{"compound": "LaSrMgIn", "space_group": "F-43m", "method": "r2SCAN", "calculated density [g/cc]": 4.654, "average distance from each atom to its closest neighbor [angstrom]": 3.486, "lattice parameter a [angstrom]": 8.051, "⟨d⟩ from the La site to its 8 NNs [angstrom]": 3.486}
{"compound": "Cd₂Zn₃S₅", "space_group": "I-4m2", "method": "r2SCAN", "calculated density [g/cc]": 4.439, "average distance from each atom to its closest neighbor [angstrom]": 2.385, "lattice parameter a [angstrom]": 3.924, "cell length c [angstrom]": 28.25, "⟨d⟩ from the S site to its 4 NNs [angstrom]": 2.420}